Calculated properties

NbCo5 [Cmmm]; r2SCAN; energy of formation 0.01 eV/atom
TiNbVW [F-43m], at 4.5 GPa; r2SCAN (remark: without LO-TO splitting); top optical phonon 247 cm-1
ScSi2NbO8 [I-4m2]; PBEsol; static permittivity 14.8
VPd2 [Cmcm]; v2-sregTM; density of states within about 0.2 eV of the Fermi level 0.660 states/eV per atom; spin polarisation near the Fermi level 2.24 %; largest spin moment on one atom 0.604 μB
Pb2AlTaO6 [Fm-3m]; HSE06; energy of formation -2.27 eV/atom
Ti3SeS [Cmcm]; HSE06; volume 19.1 Å³/atom
GaAl6P4As3 [R3m], +1% biaxial strain in the (11-20) plane; r2SCAN; energy relative to the unstrained cell 2.365 meV/atom; mean in-plane stress, positive in tension 1.746 GPa
TiRh2 [Cmmm]; rVV10; density of states within about 0.2 eV of the Fermi level 0.688 states/eV per atom
half-Heusler YPdSb, -1.2% biaxial strain in the (001) plane; r2SCAN; energy relative to the unstrained cell 3.572 meV/atom; mean in-plane stress, positive in tension -2.030 GPa
AlGa5N6 [R3]; GAM; calculated smallest direct gap 2.161 eV
Ga7Sn3 [C2/m]; PBEsol (remark: without LO-TO splitting); top optical phonon 142 cm-1
In2SeBr4 [I4/mmm]; r2SCAN (remark: doubtful); mean electron mass 0.63 m_e
tetragonal BaTiO3, -1.6% biaxial strain in the (110) plane; r2SCAN; lowest optical phonon at the zone centre (negative if imaginary) -120.5 cm⁻¹; mean electronic relative permittivity 5.601; long-wavelength refractive index (mean over directions) 2.367; vs observed: unstrained BaTiO3 (P4mm): electronic permittivity 5.8 (square of refractive index), refractive index 2.4 (average index)
Ga7P2As2Sb3 [R3m]; PBEsol; energy of formation -0.20 eV/atom
L12 CrNi3 [Pm-3m]; PBEsol; net moment 0.53 μB/atom
TiOsTe [F-43m]; r2SCAN; volume 19.3 Å³/atom